Calculated properties

Formula	Space group	System	Theory	Remark	Result
TiTaAl$_{2}$ intermetallic	C2/m	-	DFT-LDA	-	DOS within ~0.4 eV of E$_{F}$ 0.606 states/eV per atom
fcc silver	-	-	SCAN	doubtful	DOS within ~0.4 eV of E$_{F}$ 0.273 states/eV per atom
MnCuAl$_{4}$ intermetallic	I422	neutral aluminum-on-copper antisite defect (Al$_{\mathrm{Cu}}$), 24-atom cell	GGA-PBE	-	DOS within ~0.4 eV of E$_{F}$ 0.422 states/eV per atom; spin polarisation in the vicinity of the Fermi level 32.20 %; total spin magnetic moment of the cell 6.006 μ_B; largest on-site spin moment 1.631 μ_B
Ti3Cu2Al2	I4mm	-	optB86b-vdW	-	DOS within ~0.4 eV of E$_{F}$ 0.711 states/eV per atom
HfZrN	Pmn21	neutral Zr vacancy, 24-atom cell	GGA-PBEsol	-	DOS within ~0.4 eV of E$_{F}$ 0.569 states/eV per atom
YNi$_{5}$ intermetallic	P6/mmm	neutral yttrium-on-nickel antisite defect (Y$_{\mathrm{Ni}}$) (6-fold site), 36-atom cell	GGA-PBE	-	DOS within ~0.4 eV of E$_{F}$ 1.036 states/eV per atom; spin polarisation in the vicinity of the Fermi level -22.32 %; total spin magnetic moment of the cell 5.948 μ_B; largest on-site spin moment 0.289 μ_B
hafnium niobium sulfide HfNb$_{3}$S$_{8}$	P$\bar{3}$m1	-	GGA-PBE	-	DOS within ~0.4 eV of E$_{F}$ 0.460 states/eV per atom
zirconium titanium nitride ZrTi$_{2}$N$_{3}$	I4/mmm	neutral zirconium vacancy (V$_{\mathrm{Zr}}$), 30-atom cell	GGA-PBEsol	-	DOS within ~0.4 eV of E$_{F}$ 0.338 states/eV per atom
Mg$_{14}$MoGa intermetallic	Amm2	-	GGA-PBEsol	-	DOS within ~0.4 eV of E$_{F}$ 0.543 states/eV per atom
fcc copper	-	substitutional cobalt (Co$_{\mathrm{Cu}}$), 1 in 27	PW91	-	DOS within ~0.4 eV of E$_{F}$ 0.380 states/eV per atom; total spin magnetic moment of the cell 0.004 μ_B; largest on-site spin moment 0.004 μ_B
vanadium tungsten niobium sulfide VW$_{2}$NbS$_{8}$	Pmm2	-	DFT-LDA	-	DOS within ~0.4 eV of E$_{F}$ 0.387 states/eV per atom; largest on-site spin moment 0.001 μ_B
TaMoS$_{2}$Se$_{2}$	P3m1	-	r2SCAN meta-GGA	-	DOS within ~0.4 eV of E$_{F}$ 0.338 states/eV per atom